{"formula": "Sc5CO5", "sg": "C2/m, monoclinic", "xc": "r2SCAN", "product of λ and the phonons' mean square energy in r2SCAN [meV²]": 593, "logarithmic mean energy of the phonons that couple [meV]": 41.9}
{"formula": "HfScGe4", "sg": "Amm2, orthorhombic", "xc": "r2SCAN", "product of λ and the phonons' mean square energy in r2SCAN [meV²]": 137, "logarithmic mean energy of the phonons that couple [meV]": 17.9}